First-principles data

Compound; Case; Method; Remark; Gibbs energy of the third transition state relative to the separated reactants (Si-O breaks, 25 °C) [kJ/mol]
aqueous scission of the silicon–oxygen bond in Si(OSiH3)(OH)2-OSiH3 (a molecular model for SiO2) by H3PO4 in the presence of H3O⁺; 3 additional explicit water molecules, 1 M preassociated etchant, associative pathway; PBE0-D3(BJ)/SMD//B3LYP-D4; "this method missed its lab check; in ωB97M-V/SMD it lies below a neighboring minimum, so is no barrier from that side"; 72.0